1. tetragonal Os₂Al₃ (space group No. 139), suspended (110)-oriented film, 0.88 nm in thickness,, at 300 K, for charge transport in the [1-10] direction in a slab of 4 atomic planes: DFT-r2SCAN (remark: not checked against measurements) ballistic-limit G/W 8.20 G₀/nm, Sharvin conductance per unit cross section GSh/A 0.723 ×10¹⁵ S/m², (G_bal/A)/(G_bal/A)_bulk 1.30, conductivity relative to bulk at the same constant relaxation time 0.725
2. tetragonal W₂N (ditungsten nitride) (space group No. 141), suspended (001)-oriented film, 0.39 nm in thickness,, thickness 6 atomic layers, W-terminated on both sides and cleaved 0.14 Å above the next N plane, T = 300 K, transport along the more conducting of the in-plane <100> axes: DFT-r2SCAN (remark: not checked against measurements) ballistic-limit G/W 4.14 G₀/nm, Sharvin conductance per unit cross section GSh/A 0.816 ×10¹⁵ S/m², (G_bal/A)/(G_bal/A)_bulk 0.929, conductivity relative to bulk at the same constant relaxation time 1.30
3. tetragonal NbAs (niobium arsenide) (space group No. 109), suspended (112)-oriented film, 1.13 nm in thickness,, 10 atomic layers thick, different top and bottom surfaces, ordered adsorption of H (3.2 atoms/nm²) on the Nb-terminated top only, conduction along [11-1] at 300 K: PBEsol on rescaled r²SCAN geometries (remark: not checked against measurements; functionals differ widely on its moments) ballistic-limit G/W 2.82 G₀/nm, Sharvin conductance per unit cross section GSh/A 0.195 ×10¹⁵ S/m², (G_bal/A)/(G_bal/A)_bulk 5.98, conductivity relative to bulk at the same constant relaxation time 3.09, ballistic conductance ratio G/G_clean (same crystallographic direction) 1.00
4. PdSi (space group Pnma), free-standing 1.23 nm thick (001) film, 16 atomic layers, both faces Si-terminated and cut 0.73 Å above the next Pd layer, 300 K, current along [010]: DFT-r2SCAN (remark: not checked against measurements) ballistic-limit G/W 8.79 G₀/nm, Sharvin conductance per unit cross section GSh/A 0.555 ×10¹⁵ S/m², (G_bal/A)/(G_bal/A)_bulk 1.13, conductivity relative to bulk at the same constant relaxation time 0.748
5. trigonal Pd₂Al₃ (space group No. 164), suspended (10-10)-oriented film, 0.8 nm in thickness,, 7 atomic planes, both outermost planes Al, [1-210] transport at 300 K: DFT-r2SCAN (remark: not checked against measurements) ballistic-limit G/W 4.32 G₀/nm, Sharvin conductance per unit cross section GSh/A 0.416 ×10¹⁵ S/m², (G_bal/A)/(G_bal/A)_bulk 0.773, conductivity relative to bulk at the same constant relaxation time 0.561
6. tetragonal NbP (niobium phosphide) (space group No. 109), suspended (112)-oriented film, 1.09 nm in thickness,, 10 atomic layers thick, different top and bottom surfaces, ordered adsorption of H (3.4 atoms/nm²) on the Nb-terminated top only, conduction along [11-1] at 300 K: RPBE on rescaled r²SCAN geometries (remark: not checked against measurements; functionals differ widely on its moments) ballistic-limit G/W 2.40 G₀/nm, Sharvin conductance per unit cross section GSh/A 0.169 ×10¹⁵ S/m², (G_bal/A)/(G_bal/A)_bulk 4.60, conductivity relative to bulk at the same constant relaxation time 2.57, majority-spin fraction of the ballistic conductance 56 %, ballistic conductance ratio G/G_clean (same crystallographic direction) 1.05
7. hexagonal Re (rhenium) (space group No. 194), suspended (0001)-oriented film, 0.45 nm in thickness,, at 300 K, for charge transport in the [1-100] direction in a slab of 2 atomic planes: PBEsol + non-self-consistent spin-orbit coupling on rescaled r²SCAN geometries (remark: not checked against measurements) ballistic-limit G/W 8.60 G₀/nm, Sharvin conductance per unit cross section GSh/A 1.50 ×10¹⁵ S/m², (G_bal/A)/(G_bal/A)_bulk 1.54, conductivity relative to bulk at the same constant relaxation time 1.39
8. hexagonal Ru (ruthenium) (space group No. 194), suspended (11-20)-oriented film, 0.68 nm in thickness,, slab of 5 atomic layers, ordered O adlayer (5 atoms/nm²) on the top surface, 300 K, transport along [0001]: RPBE on rescaled r²SCAN geometries (remark: not checked against measurements; functionals differ widely on its moments) Sharvin conductance per width GSh/W at a Fermi-level offset of -0.2 eV 7.33 G₀/nm, Sharvin conductance per width GSh/W at a Fermi-level offset of -0.1 eV 7.50 G₀/nm, Sharvin conductance per width GSh/W at a Fermi-level offset of +0.1 eV 8.25 G₀/nm, Sharvin conductance per width GSh/W at a Fermi-level offset of +0.2 eV 8.10 G₀/nm
9. TiSi (space group Pnma), free-standing 2.93 nm thick (100) film, 36 atomic layers, both faces Ti-terminated and cut 0.86 Å above the next Si layer, 300 K, current along [010]: RPBE on rescaled r²SCAN geometries (remark: not checked against measurements) Sharvin conductance per width GSh/W at a Fermi-level offset of -0.2 eV 11.9 G₀/nm, Sharvin conductance per width GSh/W at a Fermi-level offset of -0.1 eV 9.69 G₀/nm, Sharvin conductance per width GSh/W at a Fermi-level offset of +0.1 eV 8.29 G₀/nm, Sharvin conductance per width GSh/W at a Fermi-level offset of +0.2 eV 10.0 G₀/nm
10. cubic Nb₃Al (triniobium aluminide) (space group No. 223), suspended (111)-oriented film, 0.49 nm in thickness,, 7 atomic planes, both outermost planes Al, [10-1] transport at 300 K: DFT-r2SCAN (remark: not checked against measurements) ballistic-limit G/W 2.70 G₀/nm, Sharvin conductance per unit cross section GSh/A 0.429 ×10¹⁵ S/m², (G_bal/A)/(G_bal/A)_bulk 0.429, conductivity relative to bulk at the same constant relaxation time 0.390
11. TaN (space group Fm-3m), free-standing 0.88 nm thick (100) film, 4 atomic layers, 300 K, current along [001]: RPBE on rescaled r²SCAN geometries (remark: not checked against measurements) Sharvin conductance per width GSh/W at a Fermi-level offset of -0.2 eV 14.1 G₀/nm, Sharvin conductance per width GSh/W at a Fermi-level offset of -0.1 eV 14.3 G₀/nm, Sharvin conductance per width GSh/W at a Fermi-level offset of +0.1 eV 14.7 G₀/nm, Sharvin conductance per width GSh/W at a Fermi-level offset of +0.2 eV 15.0 G₀/nm
12. tetragonal Ru₂Al₃ (space group No. 139), suspended (001)-oriented film, 2.86 nm in thickness,, 20 atomic layers thick, terminated on each side by Al 1.26 Å above the next Ru plane before relaxation, current in the [110] direction at 300 K: PBEsol on rescaled r²SCAN geometries (remark: not checked against measurements) ballistic-limit G/W 18.3 G₀/nm, Sharvin conductance per unit cross section GSh/A 0.498 ×10¹⁵ S/m², (G_bal/A)/(G_bal/A)_bulk 0.961, conductivity relative to bulk at the same constant relaxation time 1.01
13. cubic RuSi (ruthenium monosilicide) (space group No. 221), suspended (110)-oriented film, 2.27 nm in thickness,, at 300 K, for charge transport in the [001] direction in a slab of 11 atomic planes: PBEsol + non-self-consistent spin-orbit coupling on rescaled r²SCAN geometries (remark: not checked against measurements) ballistic-limit G/W 17.3 G₀/nm, Sharvin conductance per unit cross section GSh/A 0.592 ×10¹⁵ S/m², (G_bal/A)/(G_bal/A)_bulk 1.35, conductivity relative to bulk at the same constant relaxation time 1.02
14. cubic Ag (silver) (space group No. 225), suspended (111)-oriented film, 1.19 nm in thickness,, slab of 5 atomic layers, ordered N adlayer (6.9 atoms/nm²) on the top surface, 300 K, transport along [1-21]: DFT-r2SCAN (remark: not checked against measurements; magnetic here, unlike the bulk, perhaps spuriously; functionals differ widely on its moments; the adsorbed layer is unstable against desorbing as molecules) Sharvin conductance per width GSh/W at a Fermi-level offset of -0.2 eV 8.86 G₀/nm, Sharvin conductance per width GSh/W at a Fermi-level offset of -0.1 eV 8.75 G₀/nm, Sharvin conductance per width GSh/W at a Fermi-level offset of +0.1 eV 9.75 G₀/nm, Sharvin conductance per width GSh/W at a Fermi-level offset of +0.2 eV 9.17 G₀/nm
15. cubic PtAl (space group No. 198), suspended (100)-oriented film, 0.73 nm in thickness,, 6-atomic-layer slab, both sides Al/Pt-terminated and cleaved 0.92 Å above the next Al/Pt plane, top side covered by an ordered O overlayer (4.2 atoms nm⁻²), at 300 K, current parallel to the more conductive in-plane <100> axis: RPBE on rescaled r²SCAN geometries (remark: not checked against measurements) ballistic-limit G/W 3.25 G₀/nm, Sharvin conductance per unit cross section GSh/A 0.339 ×10¹⁵ S/m², (G_bal/A)/(G_bal/A)_bulk 1.46, conductivity relative to bulk at the same constant relaxation time 0.978, ballistic conductance ratio G/G_clean (same crystallographic direction) 0.708
16. orthorhombic TiSi₂ (titanium disilicide) (space group No. 70), suspended (010)-oriented film, 1.24 nm in thickness,, j ∥ [10-1], 300 K, a < b < c setting, 18 layers of atoms, top and bottom cleaved 0.72 Å beyond the next Ti layer to expose Si, top covered with an ordered array of 4.9 H adatoms per nm²: PBEsol on rescaled r²SCAN geometries (remark: not checked against measurements) ballistic-limit G/W 6.24 G₀/nm, Sharvin conductance per unit cross section GSh/A 0.393 ×10¹⁵ S/m², (G_bal/A)/(G_bal/A)_bulk 0.671, conductivity relative to bulk at the same constant relaxation time 0.400, ballistic conductance ratio G/G_clean (same crystallographic direction) 0.852